formula	case	functional	remark	result
hydroxylated low-cristobalite SiO2(101) with 4.9 non-geminal silanols per nm², after 2.5 HCl per nm² have adsorbed	reaction HCl(g) → HCl(surface, split or whole), lateral cell area of 1.63 nm²	r2SCAN+rVV10	not checked against measurements	mean reaction energy (from zero up to this coverage) -0.53 eV; mean reaction energy (from 1.2 per nm² up to this coverage) -0.53 eV
initially unpassivated InP(110) with chlorine adsorbed to an areal density of 16.3 atoms/nm²	reaction Cl(g) → Cl(surface), lateral cell area of 1.47 nm²	RPBE//r2SCAN+rVV10	r2SCAN+rVV10 missed its lab check on metals; a rebuilt layer, which a real surface needn't reach	mean reaction energy (from zero up to this coverage) -2.43 eV
initially bare Ru(10-10), after adsorbing 13.1 O per nm²	reaction 1/2 O2(g) → O(surface), 0.92 nm² cell	r2SCAN+rVV10	this method missed its lab check; r2SCAN+rVV10's magnetism here may be an artefact	mean reaction energy (from zero up to this coverage) -2.44 eV; mean reaction energy (from 8.7 per nm² up to this coverage) -1.69 eV
initially bare Al(111), after adsorbing 14.5 N per nm²	reaction NH3(g) → N(surface) + 3/2 H2(g), 0.83 nm² cell	rev-vdW-DF2//r2SCAN+rVV10	r2SCAN+rVV10 missed its lab check; a rebuilt layer, which a real surface needn't reach	mean reaction energy (from zero up to this coverage) -1.20 eV
initially unpassivated molybdenum (100) surface with nitrogen adsorbed to an areal density of 15.2 atoms/nm²	reaction 1/2 N2(g) → N(surface), lateral cell area of 0.79 nm²	RPBE//r2SCAN+rVV10	r2SCAN+rVV10 missed its lab check; a rebuilt layer, which a real surface needn't reach; r2SCAN+rVV10's magnetism here may be an artefact	mean reaction energy (from zero up to this coverage) -0.97 eV; mean reaction energy (from 10.1 per nm² up to this coverage) 0.16 eV
F-modified α-Al2O3(0001) with 15.3 nm⁻² bridge-bonded F, after 2:1 F-for-O substitution of 0.7 O nm⁻²	reaction O(surface) + 2 HF(g) → 2 F(surface) + H2O(g), lateral cell area of 1.37 nm²	HSE06//r2SCAN+rVV10	not checked against measurements; a rebuilt layer, which a real surface needn't reach	mean reaction energy (from zero up to this coverage) -0.03 eV
4H-SiC(0001), with one H on each top Si atom, after adsorbing 6.1 O per nm²	reaction 1/2 O2(g) → O(surface), lateral cell area of 0.98 nm²	HSE06//r2SCAN+rVV10	r2SCAN+rVV10 missed its lab check on metals; a rebuilt layer, which a real surface needn't reach; on the hexagonally stacked one of this polytype's two terraces; this coverage is unstable against its neighbours, or a lower structure was missed	mean reaction energy (from zero up to this coverage) -3.68 eV; mean reaction energy (from 2.0 per nm² up to this coverage) -3.81 eV
initially unpassivated copper (111) surface with oxygen adsorbed to an areal density of 6.1 atoms/nm²	reaction 1/2 O2(g) → O(surface), lateral cell area of 0.66 nm²	rev-vdW-DF2//r2SCAN+rVV10	r2SCAN+rVV10 missed its lab check	mean reaction energy (from zero up to this coverage) -1.56 eV; mean reaction energy (from 4.6 per nm² up to this coverage) -1.25 eV
initially bare Si(100), with buckled dimers (p(2×2)), after adsorbing 1.7 Br per nm²	reaction Br(g) → Br(surface), 1.18 nm² cell	HSE06//r2SCAN+rVV10	r2SCAN+rVV10 missed its lab check on metals	mean reaction energy (from zero up to this coverage) -3.43 eV
initially unpassivated NiAl(110) with sulfur adsorbed to an areal density of 4.3 atoms/nm²	reaction 1/2 S2(g) → S(surface), lateral cell area of 0.92 nm²	r2SCAN+rVV10	this method missed its lab check	mean reaction energy (from zero up to this coverage) -2.62 eV; mean reaction energy (from 1.1 per nm² up to this coverage) -2.60 eV
rearranged form of bare C54-TiSi2(001), after adsorbing 23.0 H per nm²	reaction 1/2 H2(g) → H(surface), lateral cell area of 1.57 nm²	rev-vdW-DF2//r2SCAN+rVV10	not checked against measurements; a rebuilt layer, which a real surface needn't reach	mean reaction energy (from zero up to this coverage) -0.11 eV; mean reaction energy (from 15.3 per nm² up to this coverage) -0.03 eV
F-substituted anatase TiO2(101), with 1.7 O/nm² of the initially bare surface replaced by 2 F per O	reaction O(surface) + 2 HF(g) → 2 F(surface) + H2O(g), lateral cell area of 1.16 nm²	HSE06//r2SCAN+rVV10	not checked against measurements	mean reaction energy (from zero up to this coverage) -1.34 eV; mean reaction energy (from 0.9 per nm² up to this coverage) -1.36 eV
initially clean cubic TaN(100) after adsorption of 2.6 Cl atoms per nm²	reaction HCl(g) → Cl(surface) + 1/2 H2(g), lateral cell area of 0.77 nm²	RPBE//r2SCAN+rVV10	not checked against measurements; the starting surface has a lower form	mean reaction energy (from zero up to this coverage) -1.54 eV
initially bare TiN(100), after adsorbing 2.8 F per nm²	reaction 1/2 F2(g) → F(surface), 0.71 nm² cell	RPBE//r2SCAN+rVV10	not checked against measurements	mean reaction energy (from zero up to this coverage) -4.09 eV; mean reaction energy (from 1.4 per nm² up to this coverage) -4.03 eV
initially bare GaN(10-10), after replacing 1.0 N per nm² by 3 Cl each	reaction N(surface) + 3 HCl(g) → 3 Cl(surface) + NH3(g), 0.99 nm² cell	r2SCAN+rVV10	not checked against measurements	mean reaction energy (from zero up to this coverage) -4.65 eV
restructured clean β-Ga2O3(010) after a surface uptake of 2.9 HBr nm⁻²	reaction HBr(g) → HBr(surface, split or whole), lateral cell area of 1.37 nm²	RPBE//r2SCAN+rVV10	not checked against measurements	mean reaction energy (from zero up to this coverage) -1.89 eV; mean reaction energy (from 0.7 per nm² up to this coverage) -1.92 eV
H-adsorbed diamond(100) (θ = 15.8 H/nm², clean starting surface: 2×1, symmetric dimers)	reaction H(g) → H(surface), lateral cell area of 1.01 nm²	r2SCAN+rVV10	this method missed its lab check on metals; r2SCAN+rVV10's magnetism here may be an artefact	mean reaction energy (from zero up to this coverage) -4.34 eV
initially bare bixbyite In2O3(111) surface at an adsorbed HBr coverage of 0.6 nm⁻²	reaction HBr(g) → HBr(surface, split or whole), lateral cell area of 1.78 nm²	HSE06//r2SCAN+rVV10	not checked against measurements	mean reaction energy (from zero up to this coverage) -2.68 eV
initially unpassivated GaAs(110) with chlorine adsorbed to an areal density of 4.4 atoms/nm²	reaction HCl(g) → Cl(surface) + 1/2 H2(g), lateral cell area of 1.35 nm²	r2SCAN+rVV10	this method missed its lab check on metals; a rebuilt layer, which a real surface needn't reach	mean reaction energy (from zero up to this coverage) -0.97 eV
AlN(10-10), with one OH on each top Al and one H on each top N, after replacing 4.3 OH per nm² by Cl	reaction OH(surface) + HCl(g) → Cl(surface) + H2O(g), lateral cell area of 0.93 nm²	rev-vdW-DF2//r2SCAN+rVV10	not checked against measurements; the starting surface has a lower form	mean reaction energy (from zero up to this coverage) -0.09 eV; mean reaction energy (from 2.2 per nm² up to this coverage) -0.03 eV
rearranged form of bare β-Si3N4(0001), after replacing 2 N by 3 O at 4.0 places per nm²	reaction 2 N(surface) + 3/2 O2(g) → 3 O(surface) + N2(g), lateral cell area of 1.50 nm²	RPBE//r2SCAN+rVV10	not checked against measurements; a rebuilt layer, which a real surface needn't reach; its edge-sharing tetrahedra may be unusually reactive	mean reaction energy (from zero up to this coverage) -10.19 eV
amorphous HfO2 with 6.7 OH per nm², after replacing 6.7 OH per nm² by Br	reaction OH(surface) + 1/2 Br2(g) → Br(surface) + 1/2 O2(g) + 1/2 H2(g), 1.20 nm² cell	RPBE//r2SCAN+rVV10	not checked against measurements; a rebuilt layer, which a real surface needn't reach; one patch of a glass that a learned potential made	mean reaction energy (from zero up to this coverage) 1.81 eV
initially unpassivated platinum (110) surface with chlorine adsorbed to an areal density of 18.4 atoms/nm²	reaction 1/2 Cl2(g) → Cl(surface), lateral cell area of 0.87 nm²	r2SCAN+rVV10	this method missed its lab check; a rebuilt layer, which a real surface needn't reach; its electronic state is in doubt; r2SCAN+rVV10's magnetism here may be an artefact	mean reaction energy (from zero up to this coverage) -1.27 eV; mean reaction energy (from 13.8 per nm² up to this coverage) -0.81 eV
initially bare RuAl(110), after adsorbing 12.0 N per nm²	reaction NH3(g) → N(surface) + 3/2 H2(g), 1.00 nm² cell	r2SCAN+rVV10	this method missed its lab check; a rebuilt layer, which a real surface needn't reach; r2SCAN+rVV10's magnetism here may be an artefact	mean reaction energy (from zero up to this coverage) 0.42 eV
hydroxylated m-ZrO2(-111) (4.5 bridging OH nm⁻²) after exchange of 4.5 OH nm⁻² for Cl	reaction OH(surface) + 1/2 Cl2(g) → Cl(surface) + 1/2 O2(g) + 1/2 H2(g), lateral cell area of 1.33 nm²	HSE06//r2SCAN+rVV10	not checked against measurements	mean reaction energy (from zero up to this coverage) 1.28 eV
Si0.5Ge0.5(100)-(2×1), one H on each dimer atom, with 1.6 H nm⁻² subsequently substituted by F	reaction H(surface) + HF(g) → F(surface) + H2(g), lateral cell area of 1.23 nm²	HSE06//r2SCAN+rVV10	r2SCAN+rVV10 missed its lab check on metals; one random arrangement of the alloy	mean reaction energy (from zero up to this coverage) -0.85 eV; mean reaction energy (from 0.8 per nm² up to this coverage) -0.86 eV